Calculated properties

LDA gives a CuInP2S6-type monolayer of CuInP2Se6 (at -2% biaxial strain, relaxed from a polar start, dipole pointing up) (remark: the same calculation in r2SCAN+rVV10 missed its lab check; another form is lower than the polar one) a z of the mobile cation relative to the layer's middle of 1.282 angstrom. LDA gives antipolar orthorhombic Pbca ZrO₂ with 3.12% uncompensated O vacancies on the O sites (lattice-matched to the (111) plane of the polar phase at +2% biaxial strain, in its own lowest-energy orientation, Zr₃₂O₆₂ supercell) (remark: not checked against measurements) a smallest pseudocubic lattice constant of 5.042 angstrom, a pseudocubic lattice parameter bpc, with apc ≤ bpc ≤ cpc of 5.047 angstrom and a longest cell edge in the pseudocubic setting of 5.254 angstrom. r²SCAN ΔSCF on r²SCAN+rVV10 geometries predicts that a Cl atom (bonded to In of the surface) of the adsorbed product of the step TiCl4 → TiCl3* + Cl* on clean InP(110) surface (adsorption density 0.68 nm⁻²) (remark: not checked against measurements; the product may have lower forms) has a Cl 2p3/2 binding energy shift relative to Cl bonded to Ti in gas-phase TiCl₄ of -3.48 eV, an initial-state component of the Cl 2p3/2 binding energy shift with respect to Cl bound to Ti in gaseous TiCl₄ of -1.90 eV and a Cl 2p3/2 BE shift due to final-state effects, referenced to Cl bound to Ti in TiCl₄ vapor of -1.58 eV. rev-vdW-DF2 gives an ordered monolayer of the phosphonic acid C10H6F17O3P (R-PO(OH)2 → RPO3H* + ½ H2, R = 1H,1H,2H,2H-perfluorodecyl) on bare Ti(0001) (2.25 molecules per nm², 1 per cell) (remark: this kind of calculation missed its lab check; r2SCAN+rVV10's magnetism here may be an artefact; such changes were mostly too negative; without spin, though the layer may be magnetic) a ΔΦ of -0.82 eV. r²SCAN+rVV10//rev-vdW-DF2 gives the reaction SiH3Cl* → SiH3* + Cl* on Si-terminated tetragonal MoSi2(112) precovered with 3.6 (Cp) per nm² (slab area 1.65 × 10⁻¹⁴ cm² per cell) (remark: the same calculation in rev-vdW-DF2 missed its lab check on clean surfaces' barriers; the layer rearranges into a higher form than its reference, and a lower one may exist; the barrier may be too high, as the path starts above the reactants' lowest state; the search may have missed a lower arrangement of the layer) an activation barrier for the back reaction starting from separately adsorbed products of 1.81 eV. PBEsol on r²SCAN+rVV10 geometries predicts that a shorted metal-ferroelectric-metal structure of Pca2_1 HfO₂(001) with Ti-terminated TiN(111) as top and bottom electrodes (8 cation planes thick, rock-salt TiN strained to fit the film, abrupt single-domain model, polarization counted from cubic fluorite, with 1/2 O added and 1/2 H added for each outermost cation at its top interface, polarized away from the top interface) (remark: not checked against measurements) has an out-of-plane electric field Ez inside the film (negative if antiparallel to P) of 0.8 MV/cm. r²SCAN molecular dynamics predicts that the recoil ejection of Pt from the surface of bare (100) face of Pt (single trajectory, 7.418 eV recoil of the topmost Pt atom along the outward surface normal, 8 Pt–Pt bonds to the substrate, cell area 1.23 nm², T = 0 K) has a site-projected magnetic moment of the Pt (atomic spheres) at 21.64 fs of 0.00 μ_B, a site-projected magnetic moment of the Pt (atomic spheres) at 39.55 fs of 0.00 μ_B, a site-projected magnetic moment of the Pt (atomic spheres) at 63.12 fs of 0.00 μ_B, a site-projected magnetic moment of the Pt (atomic spheres) at 85.58 fs of 0.58 μ_B, a site-projected magnetic moment of the Pt (atomic spheres) at 118.26 fs of 0.87 μ_B and a site-projected magnetic moment of the Pt (atomic spheres) at 160.26 fs of 0.98 μ_B. PBE0-D3(BJ)//ωB97X-D3(BJ) gives the gas-phase dissociative ionization e⁻ + P(NEtMe)2(OH) → P(NEtMe)(OH) + NEtMe⁺ (rearranged) + 2 e⁻ (remark: not checked against measurements) a thermochemical threshold at 0 K of 8.17 eV. harmonic transition-state theory on rev-vdW-DF2 gives the reaction Mo(CH2CHCH2)Cp(CO)2* + H* → MoCp(CO)2* + CH3CHCH2* on Mo(321) (remark: this method missed its lab check on barriers; the saddle is only one stage's, and another may be higher; the barrier may be far too high, as the path may not begin at the reactant's lowest pose; DFT didn't follow the whole path) a log10 of the reverse reaction rate per site in s⁻¹ at unit coverages and 300 °C of -1.2. PBEsol gives the band of the C-H stretch of CH3 bonded to Mo (one mode per cell) at the reacting site after the step O-MoCl4* + AlMe3 → O-MoMeCl3* + AlMe2Cl (earlier: MoCl5 binds at O-H and loses Cl as HCl) on α-cristobalite SiO2(101) with 4.9 single silanols per nm² (1.6 nm² cell) (remark: such values missed their lab check in r2SCAN+rVV10; the product may have lower forms) an ω_harm of 3029 cm^-1. rev-vdW-DF2 gives SiH3CH3 adsorbed on Si-terminated MnP-type RhSi(011) (axes b < a < c) precovered with 4.4 CH2CHCH2 per nm² (1.58 nm² cell) (remark: this method missed its lab check on clean surfaces; it binds differently on the clean surface) an adsorption energy difference from the bare surface (positive if weaker) of 0.19 eV. r²SCAN ΔSCF on r²SCAN+rVV10 geometries predicts that a surface Hf atom (bonded to 4 F and O, and to N of the adsorbate; 0.1 Å above the adsorbate-free surface's top heavy atom) beside intact adsorbed Hf(NEtMe)4 on monoclinic HfO₂(1̄11) fluorinated to 18.3 F atoms/nm² (adsorption density 0.76 nm⁻²) (remark: its lab check passed, but had no case like this; the surface is metastable, as it has a lower form; a bond of the surface opens; less sure, as electrons probably drifted into a level that the hole pulls down; less sure for a transition metal in a compound) has a XPS chemical shift of Hf 4f7/2 from the substrate component of 0.35 eV and a relaxation contribution to the Hf 4f7/2 chemical shift with respect to the substrate peak of 0.31 eV. DD-r²SCAN gives a hydrogen interstitial in cuprite dicopper oxide (total spin moment of 0 μB in the +1 charge state and 1 μB in the 0 charge state, with a metastable structure in the +1 charge state) (remark: such values missed their lab check) a vertical emission energy for radiative electron capture at charge state +1 of 1.59 eV, a Franck-Condon photoionization energy for electron release from charge 0 of 1.82 eV, a vertical emission energy for radiative hole capture at charge state 0 of 0.32 eV and a vertical valence-band-to-defect transition energy, initial charge +1 of 0.55 eV. HSE06 predicts that near-interface Ga dangling bond (N3 backbonds) + SH, Si₃N₄ on polar GaN (distance from interface 1 0.6 Å, within GaN, (0001) Ga-face in contact with Si₃N₄) (remark: one site in one model; the passivant also bonds to other atoms; the defect moves or rebonds away from this site; its depth differs with its charge; this method missed its lab check) has an isotropic N-14 hyperfine coupling constant of the atom with the largest spin density, charge state +1 of 24.0 MHz. PBEsol gives wurtzite AlN with In on 16.7% of the cation sites and La on 16.7% of the cation sites (stress-free, one quasi-random Al32In8La8N48 cell) a piezoelectrically stiffened longitudinal sound velocity along the c axis of 7.55 km/s. LDA on PBEsol geometries predicts that randomly placed In atoms on Rh sites in cubic metallic rhodium [Fm3̄m] (defect-to-lattice-site ratio 2.9:100) has a DOS at EF of 1.2 states/(eV atom). LDA predicts that perovskite SrTiO₃ with 6 Sr replaced by Pb in a supercell of 8 formula units (single SQS cell, stress σ = 0, SG P4mm, pseudocubic setting with a ≤ b ≤ c) (remark: not checked against measurements; the cell is polar, so this may be a frozen ferroelectric's response; omits the quantum motion that keeps real SrTiO3 non-polar; includes local shifts around the defects) has an ionic polarization P_ion (nominal charges) of 40.6 μC/cm². PBEsol (partly with r²SCAN force constants) + T-matrix and Boltzmann transport gives a lithium dopant on an indium site in bixbyite indium sesquioxide [Ia3̄] (C2-symmetry In site, charge +1, N↑ − N↓ = 1, free carriers not scattering phonons) (remark: the same calculation in r2SCAN missed its lab check on dopants that give free carriers; the defect's scattering is probably a little low; leaves out scattering by the defect's spin or reorientation; rough, as it's largely extrapolated to long waves) a κ_lat(300 K) at a defect concentration of 1×10²¹ cm⁻³ of 4.46 W/m·K. HSE06 gives the complex formed by a chlorine dopant on an oxygen site and a hafnium dopant on an aluminum site in alpha-aluminium oxide [R3̄c] (lowest-energy configuration for each charge state) (remark: the pair may not be bound; the supercell may bias an open shell's anisotropy; not checked against measurements) a Fermi level above EV at which the stable charge state changes between +2 and +1, for a hydrostatic volume change of -1.5% of 6.062 eV, a Fermi level above EV at which the stable charge state changes between +2 and +1, for a hydrostatic volume change of +1.5% of 6.024 eV, an ε(+2/+1) − E_VBM at -2% biaxial (001) strain of 6.020 eV, an ε(+2/+1) − E_VBM at +2% biaxial (001) strain of 5.829 eV, a Fermi level above EV at which the stable charge state changes between +2 and +1, for the lowest-energy defect orientation at -1% strain under uniaxial stress along [100] of 6.038 eV and a Fermi level above EV at which the stable charge state changes between +2 and +1, for the lowest-energy defect orientation at +1% strain under uniaxial stress along [100] of 6.014 eV. r2SCAN predicts that an O atom (bonded to 2 In and 1 Ga; to 3 In and 1 Ga without the defect; 2.86 Å from the defect) at interstitial H (charge -1; as a hydroxyl; nearest metals Zn at 2.3 Å, In at 2.6 Å, Ga at 2.8 Å, In at 2.9 Å and Zn at 3.0 Å) in amorphous phase of In-Ga-Zn-O with 5:1:3 cation stoichiometry (remark: such values missed their lab check; a learned potential made the glass; it may ionize in a larger cell; metals trap two of the electrons, and in HSE06 such forms are almost never as stable as charge +1) has a ¹⁷O quadrupolar coupling constant C_Q of -2.45 MHz and a quadrupolar asymmetry parameter ηQ of 0.35. detailed balance with unit sticking on optB88-vdW//rev-vdW-DF2 predicts that cyclo[CH₂CH₂CH₂CH₂CHCH]* on Ir(100) (remark: the same calculation in rev-vdW-DF2 missed its lab check on binding energies) has a desorption rate constant at 200 °C, log10(k/s⁻¹) of -1.1, a desorption rate constant at 300 °C, log10(k/s⁻¹) of 2.2 and a desorption rate constant at 400 °C, log10(k/s⁻¹) of 4.4. HSE06 gives N on O's site next to Zn on Sn's site in rutile SnO2 [P42/mnm] (charge +2, spin 1/2, about C1 symmetry, nucleus: O with 1 N at 1.36 Å and 2 Sn at 2.21 to 2.26 Å, 1.36 Å from the atom with the most spin) an atomic p spin population ρp (PAW sphere) of 0.052 electrons. HISS predicts that F on O's site in amorphous In-Ga-Zn oxide (In:Ga:Zn = 10:1:1) (remark: a learned potential made the glass; not checked against measurements) has a standard deviation over sites of the reaction energy for filling the O vacancy from ½F₂ (charge +2 when empty, +1 when filled, Fermi level at the CBM) of 0.30 eV. HSE06 on r²SCAN geometries gives an O atom (bonded to 1 In and 2 Ga; 3.47 Å from the defect) at an O vacancy with one H 3.7 Å away (charge -1; as H on metal; the missing O was bonded to 1 In, 1 Ga and 1 Zn; the metals nearest to the vacant site are In at 2.2 Å, In at 2.6 Å, Ga at 3.3 Å, Zn at 3.6 Å and Ga at 3.8 Å) in amorphous In-Ga-Zn oxide (In:Ga:Zn = 2:1:1) (remark: such values missed their lab check; a learned potential made the glass; it may ionize in a larger cell; metals trap two of the electrons, and in HSE06 such forms are almost never as stable as charge +1; includes a lasting rearrangement of the glass) a ¹⁷O quadrupolar coupling constant C_Q of 6.20 MHz.